Calculated properties

Crystal  Space group  System  Functional  Remark  Volume change [%]
C5Si7  P3m1, #156  at 4.5 GPa  DFT-PBEsol  doubtful: the k-mesh, or the interpolation on it, may be too coarse  -2.764
InGaO3  I4/mcm  at 6 GPa  DFT-PBE  -  -3.926
Cd5Se2Te3  I-4m2, #119  at 4 GPa  DFT-PBE  -  -8.075
β-cristobalite silica  I-42d, #122  at 5 GPa  DFT-PBE  -  -15.85
bismuth oxyselenide  I4/mmm, #139  at 1.5 GPa  DFT-PBE  -  -1.880
Ir11Ni  P-6m2, #187  at 2 GPa  DFT-PBE  -  -0.593
body-centered tetragonal zinc oxide  -  at 3 GPa  DFT-PBEsol  -  -2.203
IrRhCu6  P-6m2, #187  at 8 GPa  DFT-PBEsol  -  -3.612